Mn₄Sb₂O₉ (space group P-3c1)
functional: r2SCAN+U
site magnetic moment (max.): 4.22 μ_B
spontaneous magnetization: 0.00 T
E(lowest non-FM order) − E(FM): -33 meV per magnetic atom

RbLa₄InSb₂Te₂ (space group R-3m)
functional: r2SCAN+rVV10
modulus of rigidity: 20 GPa
Young's modulus E: 51 GPa

TlNbO₄ (space group P2/c), neutral O vacancy (V(O)), O-rich chemical potentials
functional: r2SCAN
formation energy E_f: 2.33 eV

Nb₁₀Co₂Pt₃ (space group Pmn2₁)
functional: r2SCAN
site magnetic moment (max.): 1.53 μ_B
spontaneous magnetization: 0.01 T
unsigned degree of spin polarisation at EF: 6 %
E(lowest non-FM order) − E(FM): -11 meV per magnetic atom